First-principles data

CaNaSCl (R3m) was studied in r²SCAN+rVV10, where its density equals 2.265 g/cm³, its mean distance to the nearest neighbour equals 2.781 Å, its lattice constant a equals 4.005 Å, its lattice constant c equals 20.67 Å and its mean distance from the Na site to its 3 nearest neighbours equals 2.796 Å.
lead mercury zinc sulfide (PbHgZn2S4) (R3m, No. 160) was studied in HSE06, where its density equals 5.611 g/cm³, its mean distance to the nearest neighbour equals 2.452 Å, its lattice constant a equals 4.000 Å, its lattice constant c equals 42.72 Å and its mean distance from the Pb site to its 4 nearest neighbours equals 2.834 Å.
hafnium gallium boride (Hf2GaB6) (P6/mmm, No. 191) was studied in r2SCAN, where its density equals 9.299 g/cm³, its mean distance to the nearest neighbour equals 2.018 Å, its lattice constant a equals 5.349 Å, its lattice constant c equals 3.543 Å and its mean distance from the Ga site to its 12 nearest neighbours equals 2.518 Å.
Within r2SCAN, potassium actinium lutetium selenide (K2AcLuSe4) (P2/m, No. 10) is found to have a density of 5.270 g/cm³, a mean distance to the nearest neighbour of 3.019 Å, a lattice constant a of 7.553 Å, a lattice constant b of 4.346 Å, a lattice constant c of 8.041 Å and a β of the conventional cell of 108.1 °.
Mo3Pb (Pm-3n) was studied in r2SCAN, where its density equals 11.99 g/cm³, its mean distance to the nearest neighbour equals 2.655 Å, its lattice constant a equals 5.157 Å and its mean distance from the Pb site to its 12 nearest neighbours equals 2.883 Å.
Within PBEsol, Hg4SeS3 (P-43m) is found to have a density of 7.694 g/cm³, a mean distance to the nearest neighbour of 2.568 Å, a lattice constant a of 5.953 Å, a mean distance from Se to its 4 nearest neighbours of 2.641 Å and a mean distance from S to its 4 nearest neighbours of 2.557 Å.
Within PBEsol, Y2ZnFe3 intermetallic (R-3m, No. 166) is found to have a density of 7.240 g/cm³, a mean distance to the nearest neighbour of 2.684 Å, a lattice constant a of 5.055 Å, a lattice constant c of 12.77 Å and a mean distance from the Fe site to its 6 nearest neighbours of 2.545 Å.
Within r2SCAN, Bi1 Mg4 P2 Rb1 (P4/mmm, No. 123) is found to have a density of 3.436 g/cm³, a mean distance to the nearest neighbour of 2.775 Å, a lattice constant a of 4.492 Å, a lattice constant c of 10.86 Å and a mean distance from the Bi site to its 8 nearest neighbours of 2.955 Å.
Within r2SCAN, ZnYSn2 (I4/mmm) is found to have a density of 7.013 g/cm³, a mean distance to the nearest neighbour of 3.075 Å, a lattice constant a of 4.348 Å, a lattice constant c of 9.810 Å and a mean distance from the Zn site to its 12 nearest neighbours of 3.210 Å.
Within r2SCAN, ScHfCu4 intermetallic (P4/mmm, No. 123) is found to have a density of 8.902 g/cm³, a mean distance to the nearest neighbour of 2.654 Å, a lattice constant a of 3.279 Å, a lattice constant c of 8.286 Å and a mean distance from the Cu site to its 10 nearest neighbours of 2.706 Å.
LaAuAl intermetallic (P-62m, No. 189) was studied in r2SCAN, where its density equals 8.594 g/cm³, its mean distance to the nearest neighbour equals 2.914 Å, its lattice constant a equals 7.550 Å, its lattice constant c equals 4.260 Å and its mean distance from the Au site to its first shell of neighbours equals 2.985 Å.
thallium magnesium gallium chloride (TlMgGaCl6) (P312, No. 149) was studied in r2SCAN, where its density equals 3.404 g/cm³, its mean distance to the nearest neighbour equals 2.486 Å, its lattice constant a equals 6.344 Å, its lattice constant c equals 7.154 Å and its mean distance from the Ga site to its 6 nearest neighbours equals 2.381 Å.